Relaxed structures from a DFT study of interstitial Ag in Al7BN8 (Cm)

They can include metastable forms and reference structures, such as a clean host or a free molecule. Learned potentials proposed many of the starting structures, and made any amorphous part.

A periodic cell (AgAl42B6N48, charge +1), relaxed in r2SCAN with forces of up to 0.27 eV/Å left:
97
Lattice="9.7657 0 0.0055 4.8829 -9.1373 0.0027 -0.0177 0 -10.5579" pbc="T T T"
Al 4.864 -9.125 -10.549
Al 4.788 -6.104 -10.456
Al 9.84 -3.018 -10.527
N 3.09 -0.031 -10.505
Al 4.963 -0.041 -10.503
Al 10.027 -6.085 -10.361
N 12.642 -6.092 -10.428
N 5.493 -4.598 -9.662
Al 7.4 -4.584 -9.666
Al 7.354 -1.572 -9.651
Al 7.36 -7.701 -9.58
N 10.383 -7.68 -9.566
Al 12.227 -7.658 -9.577
N 5.468 -7.611 -9.632
Al 2.455 -4.53 -9.58
N 10.368 -4.504 -9.572
N 5.477 -1.581 -9.633
Al 2.465 -1.516 -9.624
N 10.353 -1.481 -9.63
Al 4.963 -4.58 -7.854
Al 4.931 -1.517 -7.866
Al 9.818 -1.522 -7.854
N 7.9 -7.761 -7.755
Al 4.94 -7.599 -7.832
Al 9.816 -7.647 -7.812
N 12.799 -7.494 -7.768
N 3.041 -4.68 -7.778
N 7.899 -4.466 -7.817
Al 9.803 -4.531 -7.818
N 7.904 -1.642 -7.833
N 3.018 -1.39 -7.788
N 5.695 -9.13 -7.008
B 7.315 -9.136 -6.98
N 5.534 -6.09 -6.978
Al 7.367 -6.1 -6.966
N 10.571 -6.084 -7.025
B 12.217 -6.084 -6.997
Al 2.483 -3.027 -6.973
N 5.686 -3.036 -7.038
B 7.316 -3.001 -7.027
N 10.41 -3.022 -6.983
N 5.531 -0.025 -6.985
Al 7.372 -0.018 -6.982
N 7.83 -2.983 -5.506
N 7.837 -9.133 -5.364
N 12.754 -6.077 -5.408
Al 5.024 -9.129 -5.253
N 12.916 -9.132 -5.265
Al 4.882 -6.078 -5.263
Al 9.861 -6.072 -5.271
N 3.123 -3.014 -5.257
Al 4.991 -3.01 -5.286
Al 9.724 -3.027 -5.281
Al 4.848 -0.017 -5.29
N 7.984 -6.066 -5.222
Al 12.235 -7.632 -4.47
Al 7.347 -4.479 -4.47
N 10.381 -7.637 -4.448
N 5.446 -4.551 -4.365
Al 2.455 -4.518 -4.434
N 10.387 -4.54 -4.416
Al 2.456 -1.553 -4.355
Al 7.37 -1.473 -4.367
N 5.499 -7.581 -4.303
Al 7.41 -7.578 -4.317
N 5.482 -1.483 -4.342
N 10.344 -1.546 -4.337
N 8.084 -4.142 -2.838
Al 4.737 -7.69 -2.614
Al 10.193 -7.723 -2.648
N 12.547 -7.745 -2.564
Al 9.876 -4.45 -2.643
N 2.837 -4.356 -2.558
Al 4.726 -4.43 -2.647
Al 4.906 -1.528 -2.575
Al 9.803 -1.488 -2.564
N 8.189 -7.671 -2.455
N 3.001 -1.655 -2.513
N 7.902 -1.276 -2.506
Ag 6.858 -5.672 -1.991
N 5.524 -9.085 -1.725
N 4.811 -6.077 -1.746
N 10.058 -6.112 -1.682
Al 12.602 -6.049 -1.7
B 2.388 -3.002 -1.724
N 5.498 -3.04 -1.73
N 10.573 -2.983 -1.694
Al 7.354 -2.902 -1.744
Al 2.488 -0.053 -1.671
N 5.705 -0.079 -1.672
B 7.296 -0.043 -1.699
B 8.623 -6.612 -1.437
N 2.984 -3.051 -0.108
N 7.875 -0.004 -0.114
N 8.116 -6.246 -0.013
Al 4.881 -3.067 0.002
N 7.986 -3.068 -0.008

A periodic cell (AgAl42B6N48, charge +3), relaxed in r2SCAN with forces of up to 0.20 eV/Å left:
97
Lattice="9.7657 0 0.0055 4.8829 -9.1373 0.0027 -0.0177 0 -10.5579" pbc="T T T"
Al 4.86 -9.124 -10.542
Al 4.862 -3.073 -10.535
Al 9.839 -3.004 -10.509
N 3.09 -0.021 -10.514
Al 4.957 -0.043 -10.501
Al 4.778 -6.107 -10.427
Al 10.001 -6.065 -10.372
N 12.637 -6.09 -10.439
N 5.49 -4.6 -9.65
Al 7.338 -7.702 -9.592
N 10.349 -7.656 -9.583
Al 12.214 -7.653 -9.575
N 5.455 -7.612 -9.625
Al 2.449 -4.526 -9.577
Al 7.385 -4.549 -9.637
N 10.357 -4.504 -9.577
N 5.474 -1.583 -9.631
Al 7.349 -1.566 -9.636
Al 2.464 -1.506 -9.62
N 10.351 -1.473 -9.624
Al 4.933 -1.52 -7.857
N 7.9 -7.752 -7.77
Al 4.939 -7.601 -7.823
Al 9.814 -7.644 -7.81
N 12.793 -7.491 -7.775
N 3.041 -4.686 -7.782
Al 4.959 -4.585 -7.841
N 7.907 -4.46 -7.805
Al 9.814 -4.531 -7.812
N 7.907 -1.65 -7.823
Al 9.827 -1.52 -7.848
N 3.024 -1.39 -7.787
N 5.701 -9.129 -7.007
N 5.536 -6.09 -6.965
Al 7.37 -6.101 -6.973
N 10.578 -6.085 -7.028
B 12.22 -6.085 -7.009
Al 2.501 -3.031 -6.976
N 5.697 -3.047 -7.019
B 7.326 -2.998 -7.029
N 10.429 -3.021 -6.985
B 2.435 -0.005 -6.994
N 5.537 -0.024 -6.992
Al 7.377 -0.016 -6.985
N 7.856 -2.968 -5.492
N 12.759 -6.077 -5.408
N 2.963 -0.008 -5.377
Al 5.038 -9.132 -5.255
N 12.93 -9.125 -5.269
Al 4.888 -6.101 -5.256
Al 9.868 -6.085 -5.285
Al 5.021 -3.017 -5.269
Al 9.751 -3.009 -5.295
Al 4.855 -0.023 -5.3
N 7.993 -6.076 -5.224
N 3.153 -3.042 -5.245
Al 12.24 -7.634 -4.48
Al 2.436 -4.536 -4.461
Al 7.406 -4.48 -4.518
N 10.386 -7.644 -4.448
N 10.368 -4.538 -4.425
Al 2.48 -1.563 -4.36
Al 7.379 -1.451 -4.381
N 5.506 -7.586 -4.293
Al 7.407 -7.597 -4.349
N 5.493 -4.591 -4.288
N 5.495 -1.489 -4.336
N 10.367 -1.547 -4.332
N 8.128 -4.169 -2.808
Al 10.172 -7.741 -2.664
N 12.554 -7.761 -2.557
Al 4.735 -7.708 -2.617
Al 9.969 -4.46 -2.632
Al 4.619 -4.417 -2.64
Al 4.923 -1.544 -2.576
Al 9.824 -1.477 -2.568
N 8.136 -7.622 -2.473
N 2.772 -4.399 -2.547
N 3.015 -1.672 -2.503
N 7.916 -1.283 -2.521
Ag 6.794 -5.523 -2.077
N 5.522 -9.085 -1.717
N 4.852 -6.089 -1.727
N 10.055 -6.127 -1.689
Al 12.501 -6.088 -1.689
N 5.515 -3.097 -1.727
B 2.38 -2.987 -1.689
N 10.57 -2.97 -1.68
Al 7.375 -2.864 -1.716
Al 2.48 -0.05 -1.672
N 5.696 -0.087 -1.677
B 7.296 -0.044 -1.688
B 8.608 -6.611 -1.467
N 8.037 -6.205 -0.104
N 2.983 -3.05 -0.114
N 7.858 -0.003 -0.118
N 7.987 -3.059 0

A periodic cell (AgAl42B6N48, charge +2, atomic moments summing to 0.8 μB), relaxed in r2SCAN with forces of up to 0.29 eV/Å left:
97
Lattice="9.7657 0 0.0055 4.8829 -9.1373 0.0027 -0.0177 0 -10.5579" pbc="T T T"
N 12.857 -6.15 -10.544
Al 4.961 -6.079 -10.516
Al 9.843 -3.104 -10.512
N 7.974 -3.034 -10.547
N 2.878 -0.023 -10.46
Al 0.082 -0.022 -10.432
Al 4.729 -0.022 -10.409
N 8.015 -0.023 -10.118
Al 2.479 -4.632 -9.662
Al 7.362 -4.552 -9.66
N 5.478 -7.592 -9.619
Al 7.319 -7.602 -9.614
N 10.331 -7.638 -9.633
N 10.367 -4.646 -9.645
N 5.483 -4.536 -9.649
Al 2.436 -1.581 -9.616
N 10.361 -1.59 -9.616
N 5.448 -1.544 -9.636
Al 12.227 -7.546 -9.499
Al 7.343 -1.637 -9.504
Al 4.949 -4.585 -7.872
Al 9.833 -4.597 -7.868
N 7.908 -7.753 -7.801
Al 4.947 -7.596 -7.842
Al 9.814 -7.641 -7.832
N 3.036 -4.722 -7.828
N 7.919 -4.46 -7.825
Al 9.829 -1.584 -7.838
Al 4.933 -1.539 -7.835
N 3.027 -1.43 -7.804
N 12.798 -7.465 -7.715
N 7.915 -1.717 -7.72
N 0.815 -0.021 -7.058
N 5.547 -6.083 -7.004
Al 7.382 -6.086 -6.999
N 10.591 -6.115 -7.019
B 12.222 -6.107 -6.986
Al 2.5 -3.096 -7.002
N 5.709 -3.065 -7.022
B 7.338 -3.08 -6.989
N 10.43 -3.097 -7.002
B 2.451 -0.021 -7.046
N 5.543 -0.021 -7.003
Al 7.379 -0.023 -6.987
N 12.74 -6.091 -5.397
N 7.857 -3.093 -5.4
N 3.009 -0.022 -5.448
Al 4.87 -6.089 -5.306
N 8.051 -6.092 -5.283
Al 9.92 -6.098 -5.274
N 3.169 -3.089 -5.285
Al 5.037 -3.083 -5.276
Al 9.754 -3.093 -5.303
Al 0.123 -0.021 -5.311
Al 4.901 -0.021 -5.287
N 8.014 -0.023 -5.269
N 5.532 -7.602 -4.462
Al 7.38 -7.601 -4.505
Al 2.497 -1.581 -4.509
N 10.414 -1.578 -4.461
Al 12.272 -7.651 -4.43
Al 7.386 -4.633 -4.37
Al 2.504 -4.55 -4.373
Al 7.388 -1.532 -4.432
N 10.38 -7.656 -4.342
N 5.507 -4.622 -4.35
N 10.391 -4.56 -4.347
N 5.496 -1.524 -4.344
N 13.091 -7.755 -2.672
Al 9.627 -7.558 -2.654
Al 4.741 -1.623 -2.656
N 8.209 -1.429 -2.672
Al 5.388 -7.484 -2.649
N 7.68 -7.45 -2.589
Al 9.847 -4.652 -2.584
Al 4.965 -4.53 -2.585
N 2.793 -1.73 -2.593
Al 10.278 -1.697 -2.647
N 7.937 -4.693 -2.517
N 3.056 -4.489 -2.518
B 8.722 -0.024 -2.34
N 10.449 -6.197 -1.755
N 5.566 -2.983 -1.759
N 0.369 -0.022 -1.774
N 4.817 -0.021 -1.761
Al 12.318 -6.163 -1.734
N 5.723 -5.981 -1.677
B 7.312 -5.991 -1.681
B 2.428 -3.199 -1.681
N 10.606 -3.202 -1.674
Al 7.435 -3.02 -1.737
Al 2.824 -0.022 -1.722
Ag 6.847 -0.018 -1.296
N 7.888 -6.097 -0.146
N 3.004 -3.088 -0.148
Al 9.784 -6.132 -0.016
Al 4.9 -3.05 -0.019

A periodic cell (AgAl105B15N120, charge +2, atomic moments summing to 0.8 μB), relaxed in r2SCAN with forces of up to 0.11 eV/Å left:
241
Lattice="9.7746 -9.1373 5.2844 -9.7746 -9.1373 -5.2844 4.8652 -9.1373 -10.5552" pbc="T T T"
Al 0.041 -19.794 -13.155
Al 0.045 -13.687 -13.152
Al 0.047 -22.86 -13.147
N -1.874 -19.665 -13.073
N -1.868 -16.876 -13.067
Al 0.052 -16.763 -13.148
Al -4.832 -16.727 -13.129
N 0.797 -21.327 -12.308
B -2.451 -18.264 -12.287
N 0.639 -18.287 -12.304
Al -2.397 -15.224 -12.261
N 0.798 -15.224 -12.32
N -4.24 -15.222 -12.246
N -1.912 -12.106 -10.793
N 2.951 -21.327 -10.686
N -1.903 -18.266 -10.661
N 2.985 -15.221 -10.717
Al -0.008 -18.296 -10.596
N 3.113 -18.3 -10.558
Al 0.14 -15.214 -10.568
Al -0.009 -12.168 -10.585
N 3.114 -24.367 -10.539
Al 0.106 -21.328 -10.545
Al 4.853 -21.323 -10.545
Al -4.905 -15.228 -10.532
N -1.75 -15.2 -10.507
N 3.105 -12.155 -10.54
Al 4.852 -9.133 -10.534
Al -2.387 -13.604 -9.794
Al 2.475 -19.773 -9.652
N 0.659 -16.784 -9.727
Al 2.539 -16.773 -9.725
Al -2.358 -16.721 -9.651
N 0.671 -13.68 -9.698
Al 2.526 -13.675 -9.688
N 5.476 -25.909 -9.622
Al 2.471 -22.882 -9.648
N 5.474 -22.819 -9.63
N 0.592 -19.775 -9.636
N 5.468 -19.826 -9.635
N -4.241 -16.718 -9.59
N 5.41 -16.74 -9.625
N -4.286 -13.708 -9.619
N 5.414 -13.711 -9.618
N 0.576 -10.679 -9.636
Al 2.463 -10.682 -9.637
N 5.474 -10.626 -9.62
N -1.631 -13.224 -8.139
Al 0.354 -16.918 -7.968
Al 0.151 -13.562 -7.951
Al 4.945 -22.857 -7.851
Al 0.051 -19.861 -7.863
Al 4.944 -19.784 -7.863
Al 9.809 -19.798 -7.864
Al 4.893 -16.753 -7.851
Al -5.072 -13.567 -7.918
Al -4.841 -10.635 -7.865
Al 0.049 -10.607 -7.861
N 3.025 -22.975 -7.802
N 7.904 -22.715 -7.804
N 7.892 -19.895 -7.827
N 3.028 -19.679 -7.794
N 2.932 -16.845 -7.817
Al 9.805 -16.739 -7.847
N 7.887 -16.615 -7.792
N 7.898 -13.822 -7.795
Al 4.904 -13.688 -7.84
N 2.96 -13.596 -7.792
N -6.755 -10.773 -7.803
N 3.027 -10.776 -7.791
Al 4.945 -10.658 -7.846
N -1.867 -10.383 -7.805
N 3.024 -7.476 -7.797
N -1.583 -16.794 -7.733
Ag -2.866 -14.69 -7.348
N 0.647 -21.344 -6.99
Al 2.487 -21.338 -6.986
N 5.683 -21.311 -7.021
B 7.331 -21.273 -7.029
N 10.411 -21.308 -7.014
N 0.856 -18.367 -6.973
B 2.449 -18.382 -6.954
N 5.504 -18.26 -7
Al 7.351 -18.26 -6.988
N 10.564 -18.27 -7.012
N 0.352 -15.271 -6.971
N -4.81 -15.224 -7.028
Al 2.471 -15.22 -6.982
N 5.652 -15.224 -7.012
B 7.313 -15.224 -6.993
N 10.406 -15.229 -6.995
B -7.397 -12.173 -7.018
N -4.253 -12.178 -7.013
N 5.516 -12.18 -6.991
Al 7.361 -12.178 -6.976
N 0.853 -12.132 -6.996
B 2.445 -12.119 -6.972
Al -2.398 -11.981 -7.018
N -4.087 -9.118 -7.02
B -2.441 -9.084 -7.026
N 0.649 -9.114 -6.993
Al 2.489 -9.12 -6.979
N 5.698 -9.125 -6.999
B -1.144 -15.766 -6.735
N 2.985 -18.302 -5.399
N 12.723 -18.271 -5.386
N -1.678 -15.375 -5.352
N 7.832 -15.217 -5.408
N -6.817 -12.193 -5.392
N 2.987 -12.156 -5.394
N -1.927 -9.134 -5.402
N 2.968 -6.092 -5.377
N 3.118 -21.328 -5.256
Al 4.991 -21.299 -5.273
Al 4.881 -18.279 -5.275
Al 9.871 -18.262 -5.256
N 7.993 -18.243 -5.267
N 3.05 -15.227 -5.25
Al 4.975 -15.22 -5.256
Al 9.738 -15.225 -5.278
Al -4.915 -12.199 -5.284
N -1.755 -12.196 -5.295
Al 0.129 -12.152 -5.261
Al 4.88 -12.161 -5.27
N 8.002 -12.182 -5.253
Al -4.766 -9.138 -5.26
Al -0.034 -9.128 -5.285
N 3.138 -9.121 -5.256
Al 0.084 -6.094 -5.27
Al 0.125 -18.311 -5.228
N -6.643 -9.14 -5.247
Al 5.018 -9.123 -5.244
Al 0.207 -15.211 -5.063
Al 2.479 -19.847 -4.352
N 5.495 -19.772 -4.353
Al 7.379 -19.734 -4.379
N 5.454 -16.766 -4.357
Al 7.35 -16.762 -4.367
N 10.361 -16.719 -4.357
Al 12.243 -16.713 -4.358
N -4.251 -13.723 -4.392
Al -2.373 -13.673 -4.373
N 5.459 -13.676 -4.355
Al 7.352 -13.67 -4.365
N 10.363 -13.733 -4.357
N -4.283 -10.706 -4.377
Al -2.404 -10.694 -4.374
Al 7.377 -10.694 -4.362
Al -7.288 -10.627 -4.364
N 0.602 -10.616 -4.359
Al 2.487 -10.607 -4.361
Al 2.431 -7.651 -4.389
Al -7.281 -7.646 -4.364
N -4.287 -7.589 -4.368
Al -2.407 -7.581 -4.374
N 0.571 -7.634 -4.374
N 0.557 -4.549 -4.372
Al 2.413 -4.535 -4.404
N 0.601 -19.848 -4.342
Al -2.412 -16.853 -4.316
N 0.666 -16.787 -4.312
Al 2.539 -16.762 -4.332
N 0.66 -13.656 -4.313
Al 2.539 -13.687 -4.334
N 5.5 -10.671 -4.347
Al 4.948 -16.726 -2.564
Al 9.823 -16.747 -2.58
Al 4.95 -13.709 -2.564
Al 9.826 -13.707 -2.58
Al 0.056 -10.677 -2.583
Al 4.945 -10.652 -2.574
Al 4.788 -7.701 -2.604
Al 0.06 -7.598 -2.586
Al 0.064 -4.581 -2.578
N -1.846 -16.886 -2.51
Al 0.072 -16.777 -2.539
N 7.904 -16.833 -2.527
N 3.039 -16.626 -2.499
N 3.04 -13.827 -2.501
Al 0.074 -13.681 -2.541
N -1.84 -13.602 -2.547
N 7.905 -13.572 -2.521
N -1.859 -10.806 -2.537
N 7.919 -10.811 -2.515
N 3.028 -10.541 -2.523
N 2.918 -7.809 -2.542
N -1.857 -7.486 -2.533
N -1.855 -4.693 -2.53
N 2.871 -4.371 -2.545
B -2.427 -6.083 -1.75
N 0.651 -18.282 -1.691
Al 2.491 -18.272 -1.683
Al -2.392 -15.234 -1.703
N 0.816 -15.228 -1.734
B 2.456 -15.228 -1.703
N 5.53 -15.217 -1.71
Al 7.365 -15.209 -1.702
N 10.583 -15.227 -1.731
B 12.211 -15.231 -1.724
B -2.444 -12.17 -1.728
N 0.653 -12.172 -1.701
Al 2.493 -12.177 -1.693
N 5.697 -12.175 -1.732
B 7.324 -12.199 -1.716
N 0.782 -9.15 -1.739
Al 7.38 -9.226 -1.663
Al -2.387 -9.143 -1.73
B 2.399 -9.133 -1.747
N 5.545 -9.117 -1.716
N 0.666 -6.092 -1.729
Al 2.516 -6.098 -1.697
Al -2.392 -3.045 -1.711
N 0.774 -3.025 -1.722
N 2.971 -15.229 -0.118
N 7.847 -12.185 -0.119
N 2.955 -9.12 -0.117
Al 0.125 -15.229 0.031
Al 4.872 -15.225 0.006
N 7.993 -15.227 0.019
N 3.13 -12.178 0.027
Al 5.003 -12.178 0.026
Al 9.738 -12.191 0.003
Al 0.113 -9.156 0.012
Al 4.853 -9.128 0.002
Al 0.012 -6.084 -0.019
Al 0.104 -3.02 0.03
N 8.022 -9.166 0.05
N 2.984 -6.089 0.093
Al 4.827 -6.104 0.092
Al 2.491 -13.671 0.912
N 5.49 -13.725 0.916
Al 7.369 -13.741 0.914
Al 2.482 -10.683 0.897
Al 7.362 -10.654 0.933
N 5.487 -10.62 0.915
Al 2.419 -7.603 0.943
N 5.493 -7.621 0.915
Al 2.42 -4.575 0.946
Al 9.822 -10.641 2.718
N 7.912 -10.529 2.767
B 7.331 -9.149 3.578

A periodic cell (AgAl105B15N120, charge +2, atomic moments summing to 0.8 μB), relaxed in r2SCAN with forces of up to 0.12 eV/Å left:
241
Lattice="9.7746 -9.1373 5.2844 -9.7746 -9.1373 -5.2844 4.8652 -9.1373 -10.5552" pbc="T T T"
Al 0.051 -22.843 -13.15
Al 0.023 -19.79 -13.101
N -1.892 -19.671 -13.063
N -1.892 -16.879 -13.063
Al 0.023 -16.76 -13.101
Al -4.878 -16.74 -13.128
Al 0.051 -13.707 -13.15
N 0.793 -21.322 -12.281
B -2.469 -18.275 -12.268
N 0.634 -18.275 -12.264
N -4.26 -15.235 -12.277
Al -2.414 -15.226 -12.255
N 0.794 -15.228 -12.28
N -1.939 -18.275 -10.679
N -1.896 -12.19 -10.703
N 3.123 -24.337 -10.556
N 2.96 -21.331 -10.639
Al -4.885 -15.21 -10.552
N 2.96 -15.219 -10.639
Al 0.003 -12.198 -10.596
N 3.123 -12.213 -10.556
Al 0.106 -21.32 -10.528
Al 4.862 -21.319 -10.539
Al -0.031 -18.275 -10.545
N 3.119 -18.275 -10.508
N -1.772 -15.229 -10.531
Al 0.107 -15.23 -10.528
Al 4.862 -15.231 -10.539
Al -2.39 -13.731 -9.652
N 0.689 -10.694 -9.723
Al 2.563 -10.683 -9.727
N 5.41 -25.893 -9.62
Al 2.48 -22.877 -9.632
N 5.485 -22.812 -9.624
N 0.592 -19.773 -9.632
Al 2.477 -19.765 -9.629
N 5.486 -19.821 -9.63
N 0.592 -16.778 -9.632
Al 2.477 -16.785 -9.629
N -4.305 -16.725 -9.64
Al -2.416 -16.718 -9.644
N 5.486 -16.73 -9.629
N -4.268 -13.716 -9.636
N 0.597 -13.675 -9.629
Al 2.48 -13.672 -9.632
N 5.485 -13.738 -9.623
N 5.41 -10.657 -9.62
N -1.562 -10.535 -7.963
Al 4.959 -22.847 -7.852
Al 0.056 -19.798 -7.856
Al 4.952 -19.781 -7.853
Al 0.055 -16.752 -7.856
Al 4.952 -16.77 -7.853
Al 0.055 -13.768 -7.86
Al -4.803 -13.685 -7.858
Al 4.959 -13.703 -7.851
Al 0.39 -10.839 -7.947
Al -4.989 -10.743 -7.915
N 3.038 -22.961 -7.779
N 7.906 -22.724 -7.8
N 7.916 -19.929 -7.809
N 3.034 -19.664 -7.789
N 3.034 -16.887 -7.789
N -1.863 -16.619 -7.802
N 7.916 -16.621 -7.809
N -1.845 -13.805 -7.805
N 7.906 -13.826 -7.8
N 3.038 -13.589 -7.779
N -6.855 -10.866 -7.833
N 2.94 -10.754 -7.822
Al 4.896 -10.672 -7.844
N 2.94 -7.517 -7.82
B -1.073 -9.138 -7.609
N 10.588 -18.275 -7.051
N 0.654 -21.299 -6.99
Al 2.495 -21.3 -6.977
N 5.704 -21.316 -7.01
B 7.335 -21.324 -7.016
N 10.421 -21.331 -7.021
N 0.813 -18.275 -7.015
B 2.445 -18.275 -7.001
N 5.543 -18.275 -6.975
Al 7.385 -18.275 -7.013
N 0.654 -15.252 -6.99
Al 2.495 -15.251 -6.978
N -4.063 -15.217 -7.019
B -2.448 -15.234 -6.989
N 5.704 -15.234 -7.011
B 7.335 -15.226 -7.016
N 10.421 -15.22 -7.021
N 0.859 -12.287 -6.963
B -7.367 -12.183 -7.031
Al -2.349 -12.172 -6.986
N 5.514 -12.178 -6.993
Al 7.36 -12.187 -6.971
N -4.197 -12.133 -7.013
N -4.842 -9.137 -7.036
N 0.393 -9.137 -7.042
Al 2.49 -9.137 -6.989
N 5.651 -9.138 -7.012
B 2.46 -12.314 -6.934
Ag -2.877 -9.137 -6.479
N 12.777 -18.274 -5.451
N 2.971 -18.275 -5.379
N -1.917 -15.215 -5.412
N 7.878 -15.222 -5.418
N -6.809 -12.171 -5.401
N 2.996 -12.215 -5.398
N 2.996 -6.061 -5.398
N 3.135 -21.312 -5.256
Al 5.011 -21.316 -5.26
Al 0.097 -18.275 -5.269
Al 4.871 -18.275 -5.262
N 8.05 -18.275 -5.29
Al 9.936 -18.275 -5.304
Al -0.023 -15.229 -5.281
N 3.135 -15.238 -5.256
Al 5.011 -15.233 -5.26
Al 9.777 -15.214 -5.311
Al -4.908 -12.166 -5.29
Al 4.889 -12.202 -5.268
N 3.08 -9.137 -5.266
Al 4.99 -9.137 -5.252
Al 0.129 -12.197 -5.223
N 8.002 -12.184 -5.247
N -1.752 -12.139 -5.249
N -6.831 -9.138 -5.182
N -1.752 -6.135 -5.249
Al 0.129 -6.078 -5.223
Al -5.015 -9.138 -5.126
Al 0.06 -9.138 -5.099
N -1.72 -9.137 -4.763
Al 7.393 -19.775 -4.454
Al 7.392 -16.774 -4.454
N 0.574 -19.822 -4.375
Al 2.435 -19.837 -4.392
Al -2.394 -16.782 -4.379
N 0.573 -16.728 -4.375
Al 2.435 -16.714 -4.393
N 10.463 -16.719 -4.438
Al 12.337 -16.729 -4.442
N -4.276 -13.658 -4.377
Al -2.398 -13.667 -4.375
N 5.506 -13.696 -4.352
Al 7.383 -13.682 -4.368
N 5.469 -10.687 -4.356
Al 7.359 -10.694 -4.359
N 5.52 -19.771 -4.336
N 5.52 -16.778 -4.336
Al 2.494 -13.758 -4.349
N 0.609 -13.746 -4.347
N 10.371 -13.738 -4.345
Al -7.36 -10.667 -4.331
N -4.304 -10.67 -4.342
N 0.675 -10.679 -4.331
Al 2.534 -10.659 -4.345
Al -7.36 -7.609 -4.331
N -4.304 -7.605 -4.342
N 0.676 -7.596 -4.331
Al 2.534 -7.616 -4.345
N 0.609 -4.53 -4.347
Al 2.494 -4.517 -4.349
Al -2.409 -10.748 -4.193
Al -2.408 -7.527 -4.193
N 8.212 -16.878 -2.679
Al 10.161 -16.573 -2.662
Al 0.075 -16.764 -2.583
Al 4.784 -16.669 -2.631
Al 0.058 -13.689 -2.572
Al 4.972 -13.727 -2.574
Al 9.83 -13.645 -2.577
Al 4.959 -10.653 -2.567
Al 4.959 -7.621 -2.567
Al 0.058 -4.587 -2.571
N -1.845 -16.877 -2.539
N 2.919 -16.547 -2.549
N 3.05 -13.824 -2.519
N -1.851 -13.573 -2.531
N 7.929 -13.608 -2.521
N 7.912 -10.793 -2.518
Al 0.085 -10.685 -2.549
N 3.051 -10.537 -2.508
N 3.051 -7.738 -2.508
Al 0.085 -7.59 -2.549
N -1.851 -4.702 -2.53
N 3.05 -4.451 -2.519
N -1.841 -10.84 -2.41
N -1.841 -7.435 -2.41
N 0.683 -18.275 -1.735
Al 2.546 -18.275 -1.712
N 5.577 -15.279 -1.729
Al -2.379 -15.223 -1.728
N 0.792 -15.213 -1.733
B 2.407 -15.23 -1.747
Al 7.425 -15.24 -1.701
N 10.634 -15.126 -1.679
B 12.236 -15.103 -1.652
B -2.423 -12.182 -1.674
N 0.667 -12.194 -1.697
Al 2.507 -12.188 -1.694
N 5.711 -12.195 -1.735
B 7.327 -12.178 -1.704
Al -2.384 -9.137 -1.669
N 0.82 -9.137 -1.733
B 2.463 -9.138 -1.709
N 5.543 -9.137 -1.719
Al 7.376 -9.138 -1.706
B -2.423 -6.093 -1.674
N 0.667 -6.082 -1.696
Al 2.507 -6.087 -1.694
Al -2.379 -3.051 -1.728
N 0.792 -3.063 -1.733
N 2.966 -15.241 -0.117
N 7.857 -12.197 -0.128
N 2.984 -9.138 -0.123
Al 0.034 -18.275 -0.023
Al 0.121 -15.201 0.017
Al 4.867 -15.247 -0.005
N 3.143 -12.189 0.027
Al 5.015 -12.193 0.023
Al 9.752 -12.184 0.004
Al 0.13 -9.138 0.031
Al 4.885 -9.138 -0.003
N 8.006 -9.137 0.014
N 3.143 -6.087 0.027
Al 5.015 -6.083 0.023
Al 0.121 -3.075 0.017
N 5.498 -13.755 0.908
Al 2.498 -13.676 0.91
Al 7.377 -13.745 0.91
Al 2.501 -10.696 0.905
N 5.503 -10.641 0.906
Al 7.381 -10.63 0.905
Al 2.501 -7.581 0.905
N 5.502 -7.635 0.906
Al 2.498 -4.6 0.91
Al 4.969 -10.677 2.679
Al 9.849 -10.648 2.702
N 7.93 -10.535 2.745
Al 4.969 -7.598 2.679
B 7.363 -9.137 3.516
